crystal; space group; system; theory; result
orthorhombic W5Nb2Ta; No. 63; -; PBEsol; density of states within about 0.4 eV of the Fermi energy 0.513 states/eV per atom
CaCu4Al8; C2/m; Sn substituting for Al (14-fold site), 1 in 16; r²SCAN+SOC; density of states within about 0.4 eV of the Fermi energy 0.235 states/eV per atom
CaRh3Sn2; P6mm; Ta substituting for Ca, 1 in 6; AM05; density of states within about 0.4 eV of the Fermi energy 0.503 states/eV per atom
rhombohedral IrSr6Ba8; No. 148; La incorporated on the Ba sublattice (12-fold site), 1 in every 16 substituted; optB88-vdW; density of states within about 0.4 eV of the Fermi energy 1.141 states/eV per atom
rhombohedral Cu4BaAs2; No. 166; Sn incorporated on the As sublattice, 1 in every 8 substituted; r2SCAN; density of states within about 0.4 eV of the Fermi energy 0.272 states/eV per atom
rhombohedral GaMg3Ca2; No. 166; neutral Ga-on-Mg antisite, 24-atom simulation cell; LDA; density of states within about 0.4 eV of the Fermi energy 0.582 states/eV per atom
full-Heusler AlAu2Sc; -; Pb incorporated on the Al sublattice, 1 in every 8 substituted; LDA; density of states within about 0.4 eV of the Fermi energy 0.395 states/eV per atom
hexagonal Zn3Rh2Y; No. 191; neutral Y vacancy, 36-atom simulation cell; HSEsol; density of states within about 0.4 eV of the Fermi energy 0.379 states/eV per atom
A15-type V3Ge; -; Mo incorporated on the vanadium sublattice, 8.33% Mo doping; r2SCAN; density of states within about 0.4 eV of the Fermi energy 1.098 states/eV per atom
hexagonal Al3Ni2Sc; No. 194; neutral Al vacancy (4-fold site), 48-atom simulation cell; r²SCAN+rVV10; density of states within about 0.4 eV of the Fermi energy 0.375 states/eV per atom
Co4CuAl5; P4/mmm; Sn substituting for Al (site 1 of 3), 10% Sn; HSE06; density of states within about 0.4 eV of the Fermi energy 0.261 states/eV per atom
AuCu2Zn; P4/mmm; -; LDA; density of states within about 0.4 eV of the Fermi energy 0.306 states/eV per atom
hexagonal Co3MoNb3; No. 183; -; r2SCAN; "density of states within about 0.4 eV of the Fermi energy 0.919 states/eV per atom; Voigt–Reuss–Hill shear modulus 127.0 GPa; E_VRH 322.6 GPa; VRH Poisson's ratio 0.271; polycrystalline longitudinal elastic wave velocity vl 6.588 km/s; polycrystalline shear wave velocity 3.695 km/s"
tetragonal Ni4Pt4Mn; No. 139; -; HSE06; "density of states within about 0.4 eV of the Fermi energy 0.396 states/eV per atom; spin polarisation of the electronic states near the Fermi level -6.33 %; maximum site-projected spin moment 4.121 μ_B"
tetragonal CuPt3Sc2Si4; No. 115; neutral Pt-on-Sc antisite, 40-atom simulation cell; PBEsol; density of states within about 0.4 eV of the Fermi energy 0.406 states/eV per atom
tetragonal NiMn5S8; No. 119; Fe incorporated on the Mn sublattice (4-fold site), 1 in every 10 substituted; r2SCAN; "density of states within about 0.4 eV of the Fermi energy 0.388 states/eV per atom; spin polarisation of the electronic states near the Fermi level 91.89 %; total magnetic moment per cell 19 μ_B; maximum site-projected spin moment 4.085 μ_B"
tetragonal Mn4NbP2 (001) surface; No. 136; 9.0 Å thick film; r²SCAN+rVV10; density of states within about 0.4 eV of the Fermi energy 0.987 states/eV per atom
rhombohedral Ga2ZnCoSc4; No. 166; neutral Co-on-Zn antisite, 32-atom simulation cell; HSE06; "density of states within about 0.4 eV of the Fermi energy 0.344 states/eV per atom; spin polarisation of the electronic states near the Fermi level -4.42 %; total magnetic moment per cell 4.516 μ_B; maximum site-projected spin moment 1.888 μ_B"
orthorhombic GaCu3TiTa; No. 38; -; v2-sregTM; density of states within about 0.4 eV of the Fermi energy 0.922 states/eV per atom
hexagonal Pt6YB2; No. 191; -; HSE06; density of states within about 0.4 eV of the Fermi energy 0.249 states/eV per atom
monoclinic PbSn5Se8; No. 12; -; LDA; density of states within about 0.4 eV of the Fermi energy 0.499 states/eV per atom
HfRhNi4; F-43m; Pt substituting for Rh, 1 in 4; optB86b-vdW; density of states within about 0.4 eV of the Fermi energy 1.307 states/eV per atom
MgPt6Bi; P4/mmm; neutral Bi vacancy, 32-atom cell; HSE06; density of states within about 0.4 eV of the Fermi energy 0.560 states/eV per atom
tetragonal Al9Hf2Sc; No. 123; neutral Al vacancy (site 4 of 4), 24-atom simulation cell; HSE06; density of states within about 0.4 eV of the Fermi energy 0.297 states/eV per atom